[DFT (PBEsol)] SrSnS2 [P21/m] (remark: without LO-TO splitting): highest zone-center phonon frequency = 239 cm⁻¹